Calculated properties

1. gallium nitride, F<sub>N</sub>-Mn<sub>Ga</sub> complex, charge +2, spin 2, about Cs symmetry, nucleus: Ga with 4 N at 1.93 to 1.97 Å, 3.02 Å from the atom with the most spin, mean of 2 alike: r2SCAN on HSE06 geometries (remark: the isotropic part lacks core polarization; in a test radical the isotropic part was over 25% off the all-electron value) ⁶⁹Ga isotropic hyperfine coupling 14.8 MHz, b(⁶⁹Ga) (axial hf term, A∥ = a + 2b) 1.22 MHz